| Compound | Symmetry | System | Functional | Result |
|---|---|---|---|---|
| NaCd₂AlS₄ | I-42m | - | hybrid DFT (HSE06) | cell volume per atom 24.2 Å³/atom |
| HfZr₂TiO₈ | Cmmm | - | DFT (LDA) | cell volume per atom 11.8 Å³/atom |
| Sc₂Ru₃Ga | Cmmm | - | hybrid DFT (HSE06) | K0 174 GPa |
| MgScNO | P4/mmm | at 5 GPa | WC | cell volume per atom 10.3 Å³/atom |